MgRb2Se2SiTe2 (Fmm2, #42)
functional: r2SCAN+rVV10
D_calc: 4.21 g/cm³
ΔE vs. competing phases: 22 meV atom⁻¹
cohesive energy: 3.38 eV/atom

InSbSe (P3m1, #156), neutral antimony vacancy defect (v_Sb)
functional: r2SCAN+rVV10
net moment change per monovacancy (ΔM_vac): 1.04 Bohr magnetons

BInTi (Cm, #8)
functional: r²SCAN
formation energy per atom: -0.64 eV/atom

(01-18) CN4Ta5 surface (R-3m, #166)
functional: r²SCAN
surface formation energy: 2.88 J m⁻²

BeN4Si2Zn (Pna21, #33)
functional: r²SCAN
magnetic moment: 0.00 μB per atom

Be8S3Se7Zn2 (P2, #3)
functional: r2SCAN+rVV10
magnetic moment: 0.00 μB per atom

In11O26Rb12Sc3 (R3, #146)
functional: r²SCAN
clamped-ion permittivity ε_∞ computed with the r2SCAN functional: 3.89

Ca3MgSnTe5 (P3m1, #156)
functional: r2SCAN+rVV10
cell volume per atom: 32.6 A^3/atom

B2CoNi (Amm2, #38)
functional: r²SCAN
cell volume per atom: 7.8 A^3/atom

N5Zr4 (C2/m, #12)
functional: r²SCAN
formation energy per atom: -1.70 eV/atom

MgOsSi2Sr2 (P4/nmm, #129)
functional: PBEsol
D_calc: 5.28 g/cm³
ΔE vs. competing phases: 19 meV atom⁻¹
DOS at the Fermi level: 0.22 per eV per atom

Ca2CdO3 (P-3m1, #164)
functional: r2SCAN+rVV10
compression modulus: 130 GPa

Ba3Ga2N4 (Pnna, #52)
functional: HSE06
calculated minimum direct band gap: 2.74 eV

Fe8O15Sb2 (R32, #155)
functional: r2SCAN+U
magnetic moment: 0.00 μB per atom

Zr13Te18 (P-31m)
functional: r2SCAN+D3
D_calc: 6.85 g/cm³
ΔE vs. competing phases: 113 meV atom⁻¹
DOS at the Fermi level: 0.27 per eV per atom

Be2TaN3 (Cmc21)
functional: r²SCAN
magnetic moment: 0.00 μB per atom